DFT results

We ran r2SCAN on Fe2Ni3 (C2/m) and found that its formation energy from the elements is -0.1 eV per atom.
We ran HSE06 + spin-orbit coupling on the junction between Ga0.6875In0.3125N and GaN, (10−10) orientation, at the in-plane lattice constant of ZnO (remark: this method failed a lab check: barrier for holes) and found that its valence band step from the second layer to the first layer is 0.253 eV.
We ran r2SCAN+rVV10 on cubic SrZrO3(100) with a hexagonal WSe2(0001) overlayer and found that its ideal work of separation is 0.504 J/m², its minimum interfacial distance is 3.07 Å and its interface dipole is -0.0734 eV.
When GaAs/In0.0625Al0.3125Ga0.625P on GaAs(001) is calculated with HSE06 + spin-orbit coupling, the conduction band step from the first layer to the second layer is 0.00392 eV, the valence band step from the second layer to the first layer is 0.491 eV, the calculated bandgap of the first layer is 1.30 eV and the calculated bandgap of the second layer is 1.80 eV.
We ran HSE06 + spin-orbit coupling on Zn0.1875Cd0.8125Se/Zn0.375Cd0.25Mg0.375Se0.8125Te0.1875 on InP(001) and found that its conduction band step from the first layer to the second layer is 0.625 eV, its valence band step from the second layer to the first layer is -0.0371 eV, its calculated bandgap of the first layer is 1.46 eV and its calculated bandgap of the second layer is 2.05 eV.
We ran r2SCAN+rVV10 on monoclinic ScNbO4(110) with a fcc Al(111) overlayer and found that its minimum interfacial distance is 1.85 Å and its interface dipole is 0.522 eV.
When the TiAl/ZnSe(001) contact is calculated with r2SCAN, the specific interface energy γ_i is 0.308 J/m².
We ran r2SCAN+rVV10 on cuprite Cu2O(110) with an orthorhombic Zn2SnO4(010) [spinel (110)] overlayer and found that its ideal work of separation is 1.43 J/m², its minimum interfacial distance is 1.88 Å and its interface dipole is 0.127 eV.